| crystal | symmetry | system | theory | result |
|---|---|---|---|---|
| LaSn₂ | Cmmm | (100) slab, 6.8 Å thick film | DFT (PBEsol) | surface energy per unit area 0.99 J/m^2 |
| PbSi₅Ge₃C₃ | Cm | - | r2SCAN meta-GGA | calculated density 4.987 g cm⁻³; ⟨dNN⟩ 2.061 Å; a-axis length 15.98 Å; cell parameter along the b axis 3.534 Å; cell length c 7.277 Å; lattice angle β of the conventional cell 102.8 ° |
| Hf2Mo2CN | Cmmm | (100) surface, 3.5 Å film | PET-OMat-S (machine-learned potential) | surface energy per unit area 1.89 J/m^2 |
| Fe₂TeSO₈F₂ | C2 | - | B3LYP | calculated width of the largest electronic gap close to EF 3.822 eV; calculated E_LUMO − E_HOMO 3.822 eV; largest single-site spin moment (m_max) 3.996 μ_B |